DFT results

Crystal & Symmetry & Functional & Intraband plasma energy ħω_p [eV] \\
\hline
Hg3Li2 & P4/mbm, tetragonal & r2SCAN, from the optical spectrum & 6.27 \\